DFT results

[r2SCAN+rVV10 on rescaled rev-vdW-DF2 geometries] single Hf-for-Al substitution in the surface plane of Al3Sc(111) with mixed Al/Sc termination (remark: the same calculation in rev-vdW-DF2 missed its lab check on pure metals): substitution energy (Hf taken from solid Hf, Al returned to solid Al) = 1.15 eV, segregation energy (from the like site 4.9 Å deep, negative if this site is favored) = -0.13 eV